Calculated properties

| Compound | Symmetry | Method | Result |
|---|---|---|---|
| ZrCuSn | P63mc, No. 186 | r2SCAN | lattice constant a 4.454 Å; lattice constant c 6.556 Å; density 8.062 g/cm³; mean distance to the nearest neighbour 2.691 Å; shortest distance from Sn to another atom 2.614 Å |
| AuAg2Sn | P3m1, No. 156 | PBEsol | resistivity times mean free path, ρλ (along c) 11.79 10⁻¹⁶ Ω m² |